Simulation summary

Al₃V (I4/mmm) (D0_22 structure, 0.2 at.% excess Al) was studied in RPBE + dilute-defect thermodynamics (remark: the same calculation in r2SCAN missed its lab check on diffusion in compounds; a lower path may exist), where its effective activation energy at 300 °C of diffusion by the V interstitial, formation plus migration (in the basal plane) equals 6.83 eV.